First-principles data

| compound | space group | method | result |
|---|---|---|---|
| monoclinic Zn₃NiSr₃ | C2/m, monoclinic | r2SCAN meta-GGA | C46 1.2 GPa |
| BaMg3Ga | P21/m | r2SCAN meta-GGA | C46 -1.9 GPa |
| triclinic C₁₄H₁₈CuMo₄N₁₀O₁₃ | P1̄, triclinic | r2SCAN+rVV10 | C45 4.1 GPa; C46 1.7 GPa; C56 -0.9 GPa |
| K2NiF4-type MnSr₂O₄ | - | r2SCAN+U | C11 267 GPa; C12 76.7 GPa; C13 75.6 GPa; C33 249 GPa; C44 72.0 GPa; C66 101 GPa |
| hexagonal Al₆RuGe₂ | P6̄2m, hexagonal | r2SCAN meta-GGA | C11 171 GPa; C12 81.9 GPa; C13 53.1 GPa; C33 149 GPa; C44 41.0 GPa |
| MgRu5Al6 | Immm | r2SCAN meta-GGA | C44 129 GPa; C55 108 GPa; C66 111 GPa |
| monoclinic ZnRh₂Ni₈ | C2/m, monoclinic | r2SCAN meta-GGA | C11 356 GPa; C12 171 GPa; C13 109 GPa; C22 289 GPa; C23 170 GPa; C33 353 GPa |
| hexagonal Hf₅Mg | P6̄2m, hexagonal | r2SCAN meta-GGA | C11 177 GPa; C12 56.2 GPa; C13 57.7 GPa; C33 188 GPa; C44 56.7 GPa |
| monoclinic Cd₂Na₂TeO₆ | C2/m, monoclinic | r2SCAN meta-GGA | C44 12.0 GPa; C55 26.2 GPa; C66 52.6 GPa; C15 0.6 GPa; C25 -5.9 GPa; C35 -12.9 GPa |
| Ti(HPO4)2·H2O | P21/c | r2SCAN+rVV10 | C11 108 GPa; C12 -10.4 GPa; C13 17.4 GPa; C22 100 GPa; C23 18.6 GPa; C33 42.4 GPa |
| tetragonal AgCu₇ | P4/mmm, tetragonal | r2SCAN meta-GGA | C11 229 GPa; C12 89.6 GPa; C13 139 GPa; C33 181 GPa; C44 83.7 GPa; C66 30.5 GPa |
| YAgO3 | Pbcm | r2SCAN meta-GGA | C44 52.3 GPa; C55 18.7 GPa; C66 73.0 GPa |
| tetragonal Ru₅Zr₂HfSi₂ | P4/mbm, tetragonal | r2SCAN meta-GGA | C11 363 GPa; C12 130 GPa; C13 157 GPa; C33 348 GPa; C44 124 GPa; C66 140 GPa |
| hexagonal SnCa₃ | P6₃/mmc, hexagonal | r2SCAN meta-GGA | C11 57.3 GPa; C12 17.3 GPa; C13 18.0 GPa; C33 71.1 GPa; C44 25.3 GPa |
| rhombohedral Ni₇Sr₃B₂ | R3̄m, rhombohedral | r2SCAN meta-GGA | C11 165 GPa; C12 59.8 GPa; C13 61.3 GPa; C33 173 GPa; C44 37.7 GPa; C14 5.6 GPa |
| C2H4K2N2O5 | P21/c | r2SCAN+rVV10 | C46 -1.7 GPa |
| monoclinic Al₉Mg₄CuSi₉O₃₆ | P2, monoclinic | r2SCAN meta-GGA | C46 -0.5 GPa |
| D024 Pd₃Ti | P6₃/mmc, hexagonal | r2SCAN meta-GGA | C11 333 GPa; C12 138 GPa; C13 124 GPa; C33 345 GPa; C44 72.9 GPa |
| RuP3O9 | P-1 | r2SCAN meta-GGA | C24 -6.4 GPa; C25 -13.2 GPa; C26 1.0 GPa; C34 9.4 GPa; C35 -15.3 GPa; C36 -6.7 GPa |
| orthorhombic Zn₅Ca₆Si | Cmmm, orthorhombic | r2SCAN meta-GGA | C44 37.7 GPa; C55 37.9 GPa; C66 16.2 GPa |
| monoclinic Cr₅NaSe₈ | C2/m, monoclinic | r2SCAN meta-GGA | C46 7.9 GPa |
| W3MoCr4 | P4/mmm | r2SCAN meta-GGA | C11 520 GPa; C12 159 GPa; C13 157 GPa; C33 516 GPa; C44 115 GPa; C66 116 GPa |
| triclinic Mn₃Sb₄N₄H₁₀O₂S₈ | P1̄, triclinic | r2SCAN+rVV10 | C24 -1.4 GPa; C25 -1.3 GPa; C26 2.6 GPa; C34 2.8 GPa; C35 -5.0 GPa; C36 2.7 GPa |
| P2Se | P21/m | r2SCAN+rVV10 | C11 67.6 GPa; C12 14.1 GPa; C13 7.9 GPa; C22 182 GPa; C23 10.9 GPa; C33 34.3 GPa |
| monoclinic V₂Ga₂O₇ | C2/c, monoclinic | r2SCAN+U | C46 4.6 GPa |
| BaPd2Al | Pmmn | r2SCAN meta-GGA | C11 112 GPa; C12 34.3 GPa; C13 35.6 GPa; C22 89.9 GPa; C23 42.9 GPa; C33 72.5 GPa |
| monoclinic ordered Ga₀.₁₂₅Al₀.₈₇₅N | Cm, monoclinic | r2SCAN meta-GGA | C11 391 GPa; C12 103 GPa; C13 103 GPa; C22 401 GPa; C23 138 GPa; C33 402 GPa |
| La4N2Te3 | Pnma | r2SCAN+rVV10 | C44 22.2 GPa; C55 26.0 GPa; C66 19.0 GPa |
| tetragonal AlPt₆Rh | P4/mmm, tetragonal | r2SCAN meta-GGA | C11 322 GPa; C12 219 GPa; C13 208 GPa; C33 338 GPa; C44 95.3 GPa; C66 105 GPa |
| orthorhombic Sc₄GeS₂ | Cmcm, orthorhombic | r2SCAN meta-GGA | C44 42.3 GPa; C55 54.5 GPa; C66 80.6 GPa |
| orthorhombic NaKSe | Pnma, orthorhombic | r2SCAN+rVV10 | C44 20.2 GPa; C55 14.7 GPa; C66 17.6 GPa |
| monoclinic TiMnLi₄O₆ | C2, monoclinic | r2SCAN+U | C46 -20.8 GPa |